Computed values

compound; system; functional; remark; result
α-AlF3(01-12) at its sixfold-coordinated site; ligand transfer F* + BCl3 → Cl* + BFCl2, which hands Cl to a top Al atom (originally bonded to 6 F), A = 1.92 nm² per surface cell; RPBE//r2SCAN+rVV10; "r2SCAN+rVV10 missed its lab check on barriers; a lower path may exist; a more strongly bound state lies off this path"; Ea,overall (largest rise from any state to a later one, incl. desorption) 0.95 eV
ScF3(100) at its fivefold site; ligand transfer F* + HCOOH → HCOO* + HF, which hands HCOO to a top Sc atom (originally bonded to 5 F), A = 1.62 nm² per surface cell; ωB97M-V//r2SCAN+rVV10; "r2SCAN+rVV10 missed its lab check on barriers; a lower path may exist; the product has a lower form"; Ea,overall (largest rise from any state to a later one, incl. desorption) 1.72 eV
low-cristobalite SiO2(101) carrying 4.9 single silanol (≡Si–OH) sites per nm²; "etch step (*O)3SiF + HF(g) + H2O(g) → (*O)2SiF2 + *OH + H2O(g) (HF breaking the Si-O back bond, with H2O as the proton's relay; biaxially strained by -4%), 1.50 nm² slab model"; rev-vdW-DF2//r2SCAN+rVV10; "r2SCAN+rVV10 missed its lab check on barriers; a better way to the gas may need less"; effective activation energy Ea,eff (largest rise from any state to any subsequent state, desorption included) 1.45 eV
N diffusion into the Si/Ti-terminated Ti5Si3(0001) surface; 2 N adatoms per cell (4.2 per nm²), the least tightly bound one going from its lowest-energy absorbed state up to 2.15 Å deep to the lowest-energy one 2.15–4.3 Å deep, the rest staying on the surface; RPBE on rescaled rev-vdW-DF2 geometries; not checked against measurements; overall ΔE‡ (no ZPE correction) 2.48 eV
F out-diffusion at the Si/Ti-terminated TiSi(210) surface; axes b < c < a, 1.0 F atoms/nm², from its most stable site up to 2.15 Å deep to that on the surface; r2SCAN+rVV10 on rescaled rev-vdW-DF2 geometries; "not checked against measurements; a host atom moved far off its site"; overall ΔE‡ (no ZPE correction) 0.39 eV
inward diffusion of F at the Mo(111) surface; 1.9 F atoms/nm², from its most stable site up to 2.15 Å deep to that 2.15 to 4.3 Å deep; r2SCAN+rVV10 on rescaled rev-vdW-DF2 geometries; not checked against measurements; overall ΔE‡ (no ZPE correction) 0.74 eV
hydroxyl-terminated β-Ga2O3(010), 5.8 terminal OH and 5.8 bridging OH per nm²; reaction O-H* + SnBr4 → O-SnBr3* + HBr (first ligand exchange), lateral cell area of 1.37 nm²; RPBE//r2SCAN+rVV10; "r2SCAN+rVV10 missed its lab check on barriers; a higher saddle may lie on the way; a lower path may exist; the path ends above the lowest product, and the step's own rise may be far lower"; Ea,overall incl. desorption (largest energy increase from any state to a later one) 1.66 eV
inward diffusion of B at the Si-terminated (011) facet of MnP-type RhSi; cell axes b < a < c, 1.3 B per nm², starting at the favoured surface site and ending at the favoured site ≤ 2.15 Å deep; rev-vdW-DF2; not checked against measurements; "overall ΔE‡ (no ZPE correction) 0.67 eV; ΔZPE‡ 0 eV; preexponential factor A at 300 °C 4.3e+12 s⁻¹"
B out-diffusion at the Cu(100) surface; 1.7 B nm⁻², initial state: lowest-energy site 2.15–4.3 Å deep, final state: lowest-energy site ≤ 2.15 Å deep; r2SCAN+rVV10 on rescaled rev-vdW-DF2 geometries; "not checked against measurements; a whole plane shifted sideways, so it may depend on the slab's size"; overall ΔE‡ (no ZPE correction) 0.66 eV
inward diffusion of C at the ferromagnetic Ni(111) surface; 2.1 C atoms/nm², from its most stable site up to 2.15 Å deep to that 2.15 to 4.3 Å deep; rev-vdW-DF2; this method missed its lab check; "overall ΔE‡ (no ZPE correction) 2.25 eV; ΔZPE‡ -0.01 eV; preexponential factor A at 300 °C 7.6e+12 s⁻¹"
inward diffusion of O at the Ru(10-10) surface; the most weakly bound atom of an adsorbed layer of 10.1 O atoms/nm² (7 per cell), with the others left on the surface, from its most stable site up to 2.15 Å deep to that 2.15 to 4.3 Å deep; RPBE on rescaled rev-vdW-DF2 geometries; "not checked against measurements; the saddle leads to a state with another adatom moved"; overall ΔE‡ (no ZPE correction) 1.96 eV
Si(110) with all other surface sites terminated by H; "reaction SnH3* + H* → SnH2* + H2(g) (elimination from an adsorbed fragment; the group's H leaves with the other site's H) at two bonded surface atoms (Si-SnH3 and Si-H), lateral cell size 1.25 nm²"; rev-vdW-DF2//r2SCAN+rVV10; "not checked against measurements; the path ends above the lowest product, and the step's own rise may be far lower; the path's product lies well above the lowest"; overall ΔE‡ including the desorption step (greatest rise from any state to any that follows it) 1.70 eV
H-covered GaP(001)-2×2; "reaction Ga(C2H5)3(g) + H* → Ga(C2H5)2* + C2H6(g) (exchange with a surface group; the molecule's C atom bonds to the surface group's H atom, and the rest of the molecule stays on the surface) at a surface P atom, one hydrogen atom per dimer, 1.18 nm² surface cell"; HSE06-D3(BJ)//r2SCAN+rVV10; "not checked against measurements; includes a rearrangement after desorption"; Ea,overall incl. desorption (largest energy increase from any state to a later one) 0.87 eV